Within r2SCAN meta-GGA, BaAg2GeSSe3 in P1 is found to have a calculated E_g (direct) of 0.680 eV.
Within r2SCAN0, tetragonal CdHg3Te4 in I-42m, no. 121 is found to have a calculated E_g (direct) of 1.007 eV.
Within DFT (PBEsol), trigonal KGeSb in P3m1, no. 156 (remark: doubtful: the gap is so narrow that the bands may be crossed or inverted) is found to have a calculated E_g (direct) of 0.237 eV.
Within GW (G0W0@r2SCAN), rhombohedral AuSbF6 in R-3, no. 148 is found to have a calculated E_g (direct) of 2.940 eV.